{"formula": "alpha-Al2O3", "sg": "R-3c", "case": "La on Al's site, charge +2, spin 1, about C1 symmetry, nucleus: Al with 5 O at 1.78 to 2.01 Å, 2.25 Å from the atom with the most spin, mean of 2 alike", "xc": "DD-PBE0 on HSE06 geometries", "remark": "the isotropic part lacks core polarization", "a_iso(²⁷Al) [MHz]": -11.2, "axial part b of the aluminum-27 hyperfine interaction (A∥ = A_iso + 2b) [MHz]": -0.16}
{"formula": "aluminum nitride", "case": "substitutional P impurity at the N site (P(N)), charge +3, spin 1/2, about C1 symmetry, nucleus: Al with 4 N at 1.87 to 1.91 Å, 4.98 Å from the atom with the most spin", "xc": "DD-PBE0 on HSE06 geometries", "remark": "a lower, rearranged state exists; the isotropic part lacks core polarization", "a_iso(²⁷Al) [MHz]": 8.63, "axial part b of the aluminum-27 hyperfine interaction (A∥ = A_iso + 2b) [MHz]": 1.99}